With GGA-PBE, we obtain for the (100) face of Pd2GdP2 (space group I4/mmm) (4.1-Å-thick slab) a magnetization M of 1.38 Bohr magnetons per atom.
With PET-OMat-S (machine-learned potential), we obtain for Pd2TeSe3 (space group P21) an average volume per atom of 21.8 Å³/atom.
Calculations on Ga2In2SbP3 (space group Cmm2) with DFT-LDA yield an average volume per atom of 24.1 Å³/atom.
Calculations on the (010) face of In5P3As2 (space group Cm) (8.6-Å-thick slab) with GGA-PBE yield an IP of 5.10 eV.
Calculations on a 2D slab of Sn2ZrS6 (space group C2/m) (2 monolayers) with rev-vdW-DF2 yield an electron effective mass of 0.66 m_0.
With r2SCAN+rVV10, we obtain for the (001) face of NbNiO4 (space group P2/c) (5.0-Å-thick slab) a magnetization M of 0.17 Bohr magnetons per atom.
Calculations on Sc2Hf2Cu3Ag (space group I4mm) with GGA-PBEsol yield an average DOS within approximately ±0.4 eV of the Fermi level of 1.004 states/eV per atom, a Hill shear modulus of 29.75 GPa, a Hill-averaged Young's modulus of 81.80 GPa and a ΔE_mix vs. P4/mmm ScHfCu2 and P4/mmm ScHfAg2 of 15.70 meV atom⁻¹.
With GGA-PBEsol, we obtain for the (11-20) surface of ferroelectric LiTaO3 (space group R3c) (10.3 Å film) an E_vac − E_CBM of 3.42 eV.
With GGA-PBEsol, we obtain for a (010) slab of Pt3Sc2Si2 (thickness of about 9 Å, with substitution of the outermost Sc by Zr) a work function φ of 4.11 eV.
Calculations on a sheet of CaH2O2 with r²SCAN yield an IP of 5.23 eV.
With GGA-PBEsol, we obtain for the (100) face of PdFeZrSi2 (space group I-4m2) (3.9-Å-thick slab) (remark: doubtful) a work function φ of 4.42 eV.
With GGA-PBE, we obtain for the (010) face of NiPdGe2 (space group Pmn21) (5.6-Å-thick slab) a work function φ of 4.22 eV.
Calculations on the (11-20) face of Al2PAs (space group P3m1) (11.8-Å-thick slab) with GGA-PBEsol yield a surface energy per unit area of 0.79 J/m2.
Calculations on Mo2S3Te (space group Pmn21) with rev-vdW-DF2 yield a theoretical widest gap in the density of states around EF of 0.259 eV and a theoretical electronic gap between occupied and empty levels of 0.259 eV.
Calculations on a 2D slab of W3Se5S with r²SCAN (remark: doubtful: it includes the strain energy of another functional's geometry) yield a mixing energy relative to isostructural WSe2 and WS2 sheets of 0.584 meV atom⁻¹.
Calculations on the (010) surface of NbW4 (space group Fmmm) (6.7 Å film) with GGA-PBEsol yield a surface energy per unit area of 3.46 J/m2.
With GGA-PBE, we obtain for the (001) face of rutile GeO2 (5.8-Å-thick slab) an average distance from each atom to its closest neighbor of 1.810 Å, a distance between the top and bottom atomic planes of the slab of 6.315 Å and a shortest interatomic distance of 1.810 Å.
With GGA-PBEsol, we obtain for the (100) surface of SrCu2O3 (space group Cmmm) (7.8 Å film) a surface energy per unit area of 0.90 J/m2.
With SevenNet-l3i5 (machine-learned potential), we obtain for the neutral lithium vacancy (site 2 of 2) in NbTaLi2O6 (space group R3) (40-atom supercell, referenced to the pure elements) an E_form of 4.65 eV.
Calculations on the (11-20) surface of CdZnSeTe (space group R3m) (8.6 Å film) with r²SCAN yield a surface energy per unit area of 0.33 J/m2.
With GFN1-xTB (tight binding), we obtain for sulfur-site phosphorus in W2SSe3 (space group P3m1) (1 out of 4) (remark: doubtful: it relaxed to a cell whose proportions differ from the given one's by over 8%) a theoretical widest gap in the density of states around EF of 0.493 eV and a theoretical electronic gap between occupied and empty levels of 0.000 eV.
Calculations on the (010) face of Y2InSc2N5 (space group Immm) (4.7-Å-thick slab) with GGA-PBEsol yield a theoretical minimum vertical band gap of 1.031 eV.
With WC, we obtain for Zr3SiO8 (space group P-43m) a theoretical widest gap in the density of states around EF of 3.847 eV and a theoretical electronic gap between occupied and empty levels of 3.847 eV.
Calculations on the (11-20) face of SnGeSSe (space group R3m) (6.0-Å-thick slab) with GGA-PBEsol yield an E_vac − E_CBM of 4.08 eV.
Calculations on the (010) face of InLiSe2 (space group Pna21) (8.6-Å-thick slab) with MACE-MPA-0+D3(BJ) (machine-learned potential) yield a surface energy per unit area of 0.56 J/m2.
Calculations on Ge2Sb4SeTe7 (space group Cm) with DFT-LDA yield an average volume per atom of 29.0 Å³/atom.
With SevenNet-l3i5 (machine-learned potential), we obtain for a neutral Cd-on-Zn antisite in CdZnS2 (space group P3m1) (36-atom cell, from the pure elements) an E_form of 0.22 eV.
With GGA-PBE, we obtain for Ni5Te8 (space group P-3m1) a formation energy of -0.22 eV atom⁻¹.
Calculations on aluminum-site zinc in AlSc (space group R-3m) (+4.5% biaxial strain in the (111) plane, 1/16 doping) with MACE-MPA-0 (machine-learned potential) yield an energy of substitution of 0.11 eV.
Calculations on WNbSSe3 (space group P3m1) with PBE+D3(BJ) (remark: doubtful) yield an average DOS within approximately ±0.4 eV of the Fermi level of 0.411 states/eV per atom.
Calculations on a (0001) slab of Si3N4 (film thickness ~7 Å) with GGA-PBEsol yield a cell length a of 7.627 Å, an average distance from each atom to its closest neighbor of 1.681 Å and a thickness between the outermost atoms of 6.394 Å.
Calculations on a neutral O vacancy in HfOS (space group P213) (24-atom cell, from the pure elements) with GGA-PBE (remark: doubtful: it includes the strain energy of another functional's geometry) yield an E_form of 5.89 eV.